According to HSE06 on r2SCAN geometries, an In atom (neighbours O at 2.09, 2.12, 2.13, 2.18 and 2.27 Å; nearest metal Ga at 3.06 Å; 4.82 Å from the defect) at an O vacancy (charge +1; the missing O was bonded to 3 In and 1 Zn; nearest metals In at 1.8 Å, Zn at 1.9 Å, In at 2.5 Å, In at 2.6 Å and Ga at 3.5 Å) in amorphous InGaZnO4 (remark: not checked against measurements; a learned potential made the glass; this method's Ga and In couplings were 30 to 70% too small in two measured radicals; the isotropic part lacks core polarization; this form is never the stable one in HSE06) has an isotropic hyperfine interaction with the indium-115 nucleus of 40.8 MHz, a ¹¹⁵In hyperfine interaction along the principal axis of weakest coupling of 39.3 MHz, an intermediate-magnitude principal value of the ¹¹⁵In hyperfine tensor of 39.5 MHz and a principal ¹¹⁵In hyperfine coupling constant of greatest magnitude of 43.5 MHz.